Calculated properties

Crystal	Symmetry	Case	Functional	ΔH_f [eV atom⁻¹]	expt.
TlAuS2	Cmcm	spin polarization neglected	r2SCAN+rVV10	-0.1	-
Ac3Pd4Bi	Pmmm	-	r²SCAN	-0.9	-
BeCN2	R3m	-	r2SCAN+rVV10	-0.5	-
EuZn2Si2	I4/mmm	-	r²SCAN	-0.4	-
WRe3B5	P63mc	-	GGA-PBE	-0.3	-
hexagonal NiSe	P63/mmc	-	r2SCAN+rVV10	-0.4	NiSe (phase not stated): formation enthalpy = -74.9 kJ/mol, or -0.388 eV/atom (298 K)
Ti2VRu4Si	P4/mmm	-	r²SCAN	-0.7	-
Cs2MgBr4	Pnma	-	r2SCAN+rVV10	-1.9	-
BaGa(BO3)F2	P63/m	-	r2SCAN+rVV10	-3.1	-
K2AgZnF6	I4/m	-	r2SCAN+rVV10	-2.5	-
CaP	P-62m	-	HSEsol	-1.2	-
BaCuAs	P-6m2	-	r²SCAN	-0.9	-